{"compound": "antipolar orthorhombic Pbca Hf0.5Zr0.5O2 with a germanium cation fraction of 6.25%", "system": "ε_xx = ε_yy = +3% referred to the polar phase's (001) plane, this phase's own lowest-energy orientation, one SQS realization, Hf15Zr15Ge2O64", "method": "r2SCAN+rVV10", "effective coordination number of O": 3.3, "d_mean(O), bond length [Å]": 2.136}
{"compound": "antipolar orthorhombic (Pbca) Hf0.5Zr0.5O2 with Si on 6.25% of the cation sites", "system": "clamped to the polar phase's (111) plane at -2% biaxial strain, in its own lowest orientation, one quasi-random Hf15Zr15Si2O64 cell", "method": "r2SCAN+rVV10", "effective coordination number of O": 3.2, "d_mean(O), bond length [Å]": 2.088}